First-principles data

Within r²SCAN+rVV10, a C atom (in C5H2F6O2; bonded to 2 C and O) of reacted hexafluoroacetylacetone (enol) (turned into C5H3F6O3 (with OH from the slab, on Ge)) on Ge(100)-(2×1), with one OH and one H on each dimer, and every OH on the same side of the row (coverage 0.78 per nm²) (remark: other products may be lower) is found to have a shortest bond length C-C of 1.33 Å, a longest bond length C-C of 1.50 Å, a bond length C-O of 1.35 Å and a height above the adsorbate-free surface's top heavy atom of 2.0 Å.
A C atom (bonded to 3 C; 3.0 Å above the adsorbate-free surface's top heavy atom) of intact adsorbed Mg(EtCp)2 on surface-hydroxylated (0001) α-Al₂O₃ (areal density of bridging OH = 15.3 nm⁻²) (θ = 0.73 nm⁻²) was studied in r²SCAN+rVV10 (remark: partly dissociated, with a bond stretched by over 18%), where its shortest bond length C-C equals 1.40 Å and its longest bond length C-C equals 1.50 Å.
Within r²SCAN+rVV10, a C atom (in C11H19O2; bonded to 4 C; one of 2 alike) of reacted 2,2,6,6-tetramethyl-3,5-heptanedione (enol) (split into C11H19O2 (on Hf) and H (on O)) on hydroxylated monoclinic HfO2(-111), with 2.3 terminal OH and 2.3 bridging OH per nm² (coverage 0.57 per nm²) (remark: other products may be lower) is found to have a shortest bond length C-C of 1.53 Å, a longest bond length C-C of 1.54 Å and a height above the adsorbate-free surface's top heavy atom of 2.5 Å.
A C atom (bonded to 2 C and F) of intact adsorbed hexafluorobutadiene on bare (0001) β-Si₃N₄ (θ = 0.67 nm⁻²) was studied in r²SCAN+rVV10 (remark: the surface is metastable, as it has a lower form; at best metastable, as a reacted form is lower), where its shortest bond length C-C equals 1.32 Å, its longest bond length C-C equals 1.51 Å, its bond length C-F equals 1.45 Å and its height above the adsorbate-free surface's top heavy atom equals 2.0 Å.